DFT results

hexagonal BaSr<sub>2</sub>Cl<sub>6</sub> (P-6, No. 174), -3% biaxial strain in the (0001) plane
functional: PBEsol
energy relative to the unstrained structure: 11.69 meV atom⁻¹
average in-plane stress (tensile positive): -2.461 GPa